First-principles data

Task: estimate the LDA result for an orthorhombic NiZrSi₂(010) slab (Pmn2₁, No. 31) (5.7 Å thick film).
Answer: surface energy 2.5 J/m2